Calculated properties

interstitial N atom diffusing along the (011) twin boundary of C54-structure TiSi2, with a the shortest axis and c the longest
functional: PBEsol
remark: not checked against measurements
energy barrier to migration along [100]: 0.89 eV
energy barrier to migration along [01-1]: 0.81 eV
lowest activation energy for migration along the boundary minus that in the bulk: 0.00 eV
migration barrier in the easiest direction minus the bulk's, plus the segregation energy: -0.31 eV

Os-Al compound OsAl [Pm-3m], vacancy-assisted Li migration, on Os's site, paired with a vacancy of Os
functional: RPBE on r2SCAN geometries
remark: not checked against measurements; an upper bound; activation energies built on it missed their lab check
3D migration barrier: 2.77 eV
highest saddle-point energy for solute jumps, relative to the most stable solute–vacancy pair: 1.14 eV

diffusion of the interstitial C along the Σ9 (221)[1-10] symmetric tilt grain boundary in CsCl-type RuAl
functional: r2SCAN
remark: not checked against measurements
energy barrier to migration along [1-10]: 1.34 eV
energy barrier to migration along [11-4]: 2.12 eV
lowest activation energy for migration along the boundary minus that in the bulk: -0.38 eV
migration barrier in the easiest direction minus the bulk's, plus the segregation energy: -1.35 eV

Ti5Si3 [P63/mcm], K migration by the vacancy mechanism, on Ti's site, paired with a vacancy of Ti
functional: RPBE on r2SCAN geometries
remark: not checked against measurements; activation energies built on it missed their lab check
activation energy for migration in the [001] direction: 2.71 eV
upper-bound activation energy for migration in three dimensions: 3.91 eV
highest saddle-point energy for solute jumps, relative to the most stable solute–vacancy pair: 2.75 eV

zirconium carbide [Fm-3m], vacancy-assisted Mn migration, on C's site, paired with a vacancy of C
functional: optB86b-vdW on r2SCAN geometries
remark: not checked against measurements; a lower path may be missing; activation energies built on it missed their lab check
3D migration barrier: 2.18 eV
highest saddle-point energy for solute jumps, relative to the most stable solute–vacancy pair: 2.18 eV

diffusion of the pair of substitutional Mg and a vacancy on Si sites along the (114)[1-10] symmetric tilt grain boundary in C11b WSi2
functional: PBEsol
remark: not checked against measurements
energy barrier to migration along [1-10]: 2.54 eV
energy barrier to migration along [22-1]: 4.43 eV
lowest activation energy for migration along the boundary minus that in the bulk: 1.71 eV

Ti2AlN [P63/mmc], V migration by the interstitial mechanism
functional: PBEsol on r2SCAN geometries
remark: not checked against measurements
barrier to migration parallel to the (001) plane: 0.41 eV
upper-bound activation energy for migration in three dimensions: 5.31 eV
transition-state solution energy of V, highest saddle, vs. elemental bulk V: 3.72 eV

zirconium nitride [Fm-3m], diffusion of interstitial Pd
functional: r2SCAN
remark: not checked against measurements
3D migration barrier: 0.73 eV
transition-state solution energy of Pd, highest saddle, vs. elemental bulk Pd: 8.89 eV
E_int − E_min, with E_int for the true interstitial and E_min for the lowest-energy form, on a host site: 0.61 eV
migration barrier for purely interstitial diffusion, without occupying a host lattice site: 0.14 eV